DFT (r2SCAN) predicts that orthorhombic HfTi2Rh5 (Pbam, orthorhombic) has a Vzz at the Hf nucleus of 5.87 ×10²¹ V/m², a η of the EFG at Hf of 0.33, a magnitude of e²qQ/h at the Hf site of 478 MHz, a highest Hf NQR frequency of 101 MHz, a Vzz at the Ti nucleus of 1.11 ×10²¹ V/m² and a η of the EFG at Ti of 0.87.